DFT results

Formula, System, Functional, Shortest Ru-Ir distance from the solute [Å], Bader charge of the Ru solute [e], Voronoi volume of the Ru solute [Å³]
Ru in the Σ5 (001) twist grain boundary of FCC Ir, "lowest-energy site, one solute atom per 0.74 nm²", r²SCAN, 2.63, 0.40, 14.0